Calculated properties

| crystal | space group | theory | maximum hole effective mass over all directions [mₑ] | valence-band density-of-states effective mass [mₑ] | valence-band effective DOS at 300 K [cm^-3] |
|---|---|---|---|---|---|
| Bi2S2Se | #166 | HSE06 + spin-orbit coupling | 0.85 | 0.87 | 2e+19 |
| O6RhSr3Zn | #167 | HSE06 hybrid DFT | 4.0 | 1.7 | 5.5e+19 |
| AgCuGeTe4Zn | #82 | HSE06 + spin-orbit coupling | 0.50 | 0.29 | 3.9e+18 |
| BiMn7O12 | #8 | HSE06 hybrid DFT | 4.7 | 2.5 | 9.7e+19 |